First-principles data

Na₂V₆O₁₅ (P2₁/m) (element: Na) was studied in r²SCAN+U, where its computed energy gap Eg of the framework with all Na atoms removed equals 1.86 eV.